Simulation summary

Calculations on the gas-phase dissociative ionization e⁻ + Co(NMe2) → Co + NMe2⁺ + 2 e⁻ with ωB97M-V//ωB97X-D3(BJ) (remark: not checked against measurements; a ground state's spin is unsure; spin-contaminated; the ion is taken intact, though it has a lower isomer) yield a thermochemical onset at 0 K of 11.24 eV.
With r²SCAN-D4//ωB97X-D3(BJ), we obtain for the ionizing electron–molecule collision e + Cu(PF₃) → PF₃ + Cu⁺ + 2e in the gas phase (remark: not checked against measurements) a thermochemical onset at 0 K of 8.96 eV.
Calculations on the gas-phase dissociative ionization e⁻ + SiMe3(tBu) → SiMe3⁺ + tBu + 2 e⁻ with PBE0-D3(BJ)//ωB97X-D3(BJ) (remark: not checked against measurements) yield a thermochemical onset at 0 K of 9.51 eV.
Calculations on electron-impact ion-pair formation from gas-phase CHFClBr giving CHFBr⁺ and Cl⁻ with PBE0-D3(BJ)//ωB97X-D3(BJ) (remark: not checked against measurements) yield a thermochemical onset at 0 K of 8.24 eV.
With PBE0-D3(BJ)//ωB97X-D3(BJ), we obtain for OH⁻ formation from gaseous IrCl₃(OH) by electron-induced ion-pair dissociation, leaving IrCl₃⁺ (remark: not checked against measurements; a ground state's spin is unsure) a thermochemical onset at 0 K of 10.33 eV.
Calculations on dissociative electron ionisation of an isolated CrO₂Cl₂ molecule giving neutral CrOCl₂, O⁺ and 2 outgoing electrons with r²SCAN-D4//ωB97X-D3(BJ) (remark: not checked against measurements; the double hybrid and the other functionals disagree) yield a thermochemical onset at 0 K of 18.37 eV.
With ωB97M-V//ωB97X-D3(BJ), we obtain for the gas-phase ion-pair formation e⁻ + SiMe3(CH2Ph) → SiMe2(CH2Ph)⁺ (rearranged) + CH3⁻ + e⁻ (remark: not checked against measurements) a thermochemical onset at 0 K of 9.62 eV.
With CCSD(T)//ωB97X-D3(BJ), we obtain for Pd⁻ production from gas-phase PdH by electron attachment with H atom loss (remark: not checked against measurements) a thermochemical onset at 0 K of 1.79 eV.